{"formula": "intermetallic Ni4Pt2Ga", "sg": "P1, no. 1", "xc": "DFT-r2SCAN", "resistivity times mean free path along worst axis [×10⁻¹⁶ Ω m²]": 19.3, "spin polarisation of current [%]": 79}
{"formula": "calcium palladium arsenide CaPdAs", "sg": "P-6m2, no. 187", "xc": "DFT-r2SCAN", "colour CIELAB (L*)": 66, "colour CIELAB (a*)": 0.00, "colour CIELAB (b*)": -8, "colour CIELAB (C*)": 8}